Calculated properties

Formula, Space group, System, Theory, ε_trans along [001] at ε_axial = +1% [%], ε_trans along [001] at ε_axial = +2.5% [%], ε_trans along [001] at ε_axial = +3.8% [%], ε_trans along [001] at ε_axial = +4.4% [%], ε_trans along [001] at ε_axial = +5% [%], ε_trans along [001] at ε_axial = +5.8% [%]
Cu, Fm-3m, "ordered alloy with Y on 1 of 16 Cu sites, neutral Cu15Y cell of symmetry Im-3m, in tension along [110], other stresses relaxed", DFT-r2SCAN, -0.9, -2.3, -3.5, -4.1, -4.8, -5.7